Computed values

1. tetragonal CaPbSn2F4I4 (space group P4mm, No. 99), 2:2 superlattice: rev-vdW-DF2 formation energy from the elements -1.98 eV per atom